## TaPt3 (Pm-3m), on the lattice of TaRu3
DFT-PBEsol results
density of states within about 0.2 eV of the Fermi energy: 1.149 states/eV per atom
average band velocity magnitude at E_F: 2.825 10⁵ m/s
isotropically averaged Drude plasma energy: 4.740 eV
directionally averaged resistivity–mean free path product: 7.313 10⁻¹⁶ Ω m²

## Cu2Al2Te3Se (C2)
HISS results
theoretical band gap: 2.5 eV

## In2AlGaS4 (C2)
DFT-PBEsol results
directionally averaged hole effective mass (harmonic mean): 0.491 m0
polycrystalline shear modulus in the Voigt-Reuss-Hill approximation: 10.64 GPa
E_VRH: 27.69 GPa
highest Γ-point phonon frequency of the simulation cell: 454.1 1/cm
enthalpy of mixing ΔH_mix from the P-1 end members InAlS2 and InGaS2: 1.277 meV atom⁻¹
Hill-averaged Poisson ratio: 0.302

## ZrNbB4 (Pmmm), 1 + 1 superlattice
WC results
volume: 10 Å^3/atom

## CdInAlTe4 (I-4)
SCAN results
CBM effective mass: 0.15 m0

## Cs2Bi2O5 (P1), -0.75% uniaxial strain along [100]
DFT-HSE06 results
theoretical direct band gap: 2.431 eV

## Au4Cr (I4/m)
DFT-PBEsol results
remark: not the ground state; without LO-TO splitting
maximum zone-center phonon frequency (no LO-TO splitting): 184 1/cm

## Ba2ZrTaO6 (P4/mmm)
r2SCAN+D3(BJ) results
formation enthalpy: -3.4 eV atom⁻¹